Q: What does r2SCAN give for Co4Si (space group #87) (-0.5% uniaxial strain along [001]) (remark: without LO-TO splitting)?
A: The top optical phonon is 328 cm⁻¹.

Q: What does SG4 give for Ag2HgGeTe4 (space group #82) (+0.75% biaxial strain in the (001) plane) (remark: without LO-TO splitting)?
A: The top optical phonon is 207 cm⁻¹.

Q: What does PET-MAD-S 1.6 (machine-learned potential) give for ScV2N3 (space group #71) (remark: without LO-TO splitting)?
A: The top optical phonon is 618 cm⁻¹.

Task: estimate the PET-OMat-S (machine-learned potential) result for Mn2PtGe (space group #123) (remark: without LO-TO splitting).
Answer: top optical phonon 255 cm⁻¹

Task: estimate the r2SCAN result for MgZrNi2 (space group #123) (remark: without LO-TO splitting).
Answer: top optical phonon 294 cm⁻¹

Q: What does PBEsol give for Sc2PBi (space group P63/mmc) (remark: without LO-TO splitting)?
A: The top optical phonon is 337 cm⁻¹.

Task: estimate the HSE06+D3(BJ) result for Bi2OSe2 (space group #12) (remark: without LO-TO splitting).
Answer: top optical phonon 557 cm⁻¹

Q: What does PBEsol give for LaRhAl5 (space group #123) (remark: without LO-TO splitting)?
A: The top optical phonon is 354 cm⁻¹.